First-principles data

Within LDA, orthorhombic vanadium monotelluride (Cmcm) (-1.2% uniaxial strain along [100]) is found to have a magnetic moment of 0.00 μB per atom.
Within TM, tetragonal TaPt4Ni4 (I4/mmm) is found to have a magnetic moment of 0.19 μB per atom.
trigonal Nb3Cr3C2N4 (P3m1) was studied in PBEsol, where its magnetic moment equals 0.43 μB per atom.
tetragonal FeBiO4 (I4_1/a) (at 3 GPa) was studied in HSE06 (remark: doubtful: the run may have ended in a false, metastable or unconverged electronic or spin state), where its magnetic moment equals 0.51 μB per atom.
tetragonal Ru2Co4PtGeSi4 (I4mm) was studied in r2SCAN, where its magnetic moment equals 0.29 μB per atom.
Within SCAN+rVV10, monoclinic Rb4NiO4 (C2/m) is found to have a magnetic moment of 0.22 μB per atom.
Within PBEsol+SOC, tetragonal Rb3OsS4 (I4/mmm) is found to have a magnetic moment of 0.06 μB per atom.
tetragonal NpFe2Si2 (I4/mmm) was studied in LDA (VWN), where its magnetic moment equals 0.55 μB per atom.
Within PBEsol+SOC, Fe2Si (P-3m1) (-1% biaxial strain in the (0001) plane) is found to have a magnetic moment of 0.66 μB per atom.
orthorhombic Cs2Rh2NiS4 (Cmcm) was studied in HSE06, where its magnetic moment equals 0.22 μB per atom.
tetragonal rutile vanadium dioxide was studied in AM05, where its magnetic moment equals 0.33 μB per atom.
Within HSE06, cubic TmCd3 (Pm-3m) is found to have a magnetic moment of 0.28 μB per atom.
Within r2SCAN, monoclinic FeO2Br (C2/m) (on the lattice of FeO2I) is found to have a magnetic moment of 0.00 μB per atom.
Gd2Cu2AlGa5 (Amm2) was studied in r2SCAN, where its magnetic moment equals 1.42 μB per atom.
NiAl2S4 (C2/m) was studied in MGGAC, where its magnetic moment equals 0.00 μB per atom.
Within PBEsol+SOC, tetragonal Nb3MnFe2 (P4/mmm) (remark: doubtful) is found to have a magnetic moment of 0.29 μB per atom.
rhombohedral Ni3Cu2 (R-3m) was studied in HISS, where its magnetic moment equals 0.49 μB per atom.
Within rev-vdW-DF2, monoclinic CuIrBr6 (C2/m) is found to have a magnetic moment of 0.04 μB per atom.
HfMnTe4 (P-3m1) was studied in MGGAC, where its magnetic moment equals 0.50 μB per atom.
KMnBiCl6 (P312) was studied in HSE06, where its magnetic moment equals 0.56 μB per atom.
tetragonal FePt4Zn (P4/mmm) (-4.5% biaxial strain in the (001) plane) was studied in r2SCAN, where its magnetic moment equals 0.62 μB per atom.
Within vdW-DF-cx, hexagonal Mo3InO9 (P6mm) (+2.4% uniaxial strain along [0001]) is found to have a magnetic moment of 0.04 μB per atom.
Within LDA (VWN), orthorhombic Mn3Al2Si (Cmmm) is found to have a magnetic moment of 0.98 μB per atom.
orthorhombic CoGa2O6 (Pnnm) was studied in HSE06, where its magnetic moment equals 0.33 μB per atom.